Crystal, Case, Functional, Remark, Result
P-6m2 LiPd(10-10) on Cm AlGa3N4(010) [wurtzite (11-20)], -, r2SCAN+rVV10 with HSE06 band edges, this method failed a lab check: a barrier's change between two metals on one substrate, n-type Schottky barrier height 1.53 eV; p-type Schottky barrier height 2.20 eV
substitutional Mo on the Ti site at the TiSi(010)/Si(110) interface, 1.59×10¹⁴ per cm², r²SCAN, an idealized interface; this method failed its lab check, ΦBn 0.28 eV; p-type Schottky barrier height 0.50 eV
"ErSi/Si(110), with Ga segregated at the interface", -, r2SCAN with HSE06 band edges, this method failed its lab check; 4f levels left out, n-type Schottky barrier height 0.58 eV; p-type Schottky barrier height 0.54 eV
Fm-3m ScSe(100) on Pnma NdScO3(001), -, r2SCAN+rVV10 with HSE06 band edges, this method failed a lab check: a barrier's change between two metals on one substrate; 4f levels left out, n-type Schottky barrier height 2.28 eV; p-type Schottky barrier height 3.84 eV
P6_3/mmc Nb2GaC(0001) on R-3m KSmS2(0001), -, r2SCAN+rVV10 with HSE06 band edges, this method failed a lab check: a barrier's change between two metals on one substrate; 4f levels left out, n-type Schottky barrier height 2.81 eV; p-type Schottky barrier height 0.28 eV
C2/m TaSb2(20-1) on F-43m InAs(110), -, r2SCAN+rVV10 with HSE06 band edges, this method failed a lab check: a barrier's change between two metals on one substrate, n-type Schottky barrier height -0.25 eV; p-type Schottky barrier height 0.54 eV
TiN(100)/monolayer MoSSe (Se side down), -, r2SCAN+rVV10 with HSE06 band edges, "this method failed a lab check: a barrier's change between two contacts, against spectra", n-type Schottky barrier height 0.267 eV; p-type Schottky barrier height 1.68 eV
Ni2P on ZnO(000-1), -, r2SCAN with HSE06 band edges, this method failed its lab check, n-type Schottky barrier height -0.51 eV; p-type Schottky barrier height 3.01 eV